RPBE run on Nb at the Σ3 symmetric tilt boundary with (112) boundary plane and [1-10] tilt axis in fcc Rh, 1 solute atom per 0.71 nm² (remark: the same calculation in r2SCAN missed its lab check) finished: segregation energy from a substitutional site in bulk Rh (negative if bound) (most stable site) = 0.08 eV